1. PuPt2Si2 (space group P4/nmm): HSE06 hybrid DFT (remark: not the ground state) density of states within about 0.2 eV of the Fermi level 0.373 states/eV per atom, spin polarisation near the Fermi level -2.15 %, largest spin moment on one atom 4.929 μB
2. Ti5Al (space group Cmmm): WC calculated band gap 0.0 eV
3. alpha-CrO4Sr2 (001) (space group #139), 18.8 Å film: r2SCAN+rVV10 (remark: doubtful: it includes the strain energy of another functional's geometry) surface energy 0.9 J/m²
4. Cr12PdRh3 (space group #202): revTPSS (remark: doubtful: it includes the strain energy of another functional's geometry) formation energy 0.2 eV per atom
5. BrGaS (space group #31): HSE06+D3 calculated band gap 3.4 eV
6. ZrSn3Se8 (space group P2/m), sheet, 2 layers: rVV10 cleavage energy 0.4 J/m²
7. Fe3Ta2V (10-10) (space group #194), 8.4 Å film: r2SCAN meta-GGA (remark: doubtful) magnetic moment 0.9 μB per atom
8. CdI2-type zirconium(IV) telluride, Sn substituting for Zr (SnZr), 1 in 9: r2SCAN+rVV10 density of states within about 0.4 eV of the Fermi level 0.286 states/eV per atom
9. InNiY (space group #189): PET-OMat-S (machine-learned potential) formation energy -0.5 eV per atom
10. AsNbSe5 (space group #11), nanosheet, 1 layer: rVV10 cleavage energy 0.5 J/m²
11. YMo2W2Cu3O12 (space group C2/m): MACE-MPA-0 (machine-learned potential) bulk modulus 198 GPa
12. Al4Au3SnY2 (space group #21), Hg substituting for Al (HgAl) (site 1 of 3), 1 in 12: HSE06 hybrid DFT density of states within about 0.4 eV of the Fermi level 0.293 states/eV per atom
13. epsilon-Ti2N (space group P42/mnm): v2-sregTM density of states within about 0.4 eV of the Fermi level 0.496 states/eV per atom
14. As2In5PSb2 (100) (space group #119), 8.8 Å film: r2SCAN meta-GGA mean distance to the nearest neighbour 2.664 Å, distance between the film's outermost nuclei 7.591 Å, shortest distance between two atoms 2.530 Å
15. AlIn7P2Sb6 (space group Pm): r2SCAN meta-GGA formation energy -0.2 eV per atom
16. BaIrO3 (space group C2/c): DFT (PBEsol) density of states within about 0.4 eV of the Fermi level 0.594 states/eV per atom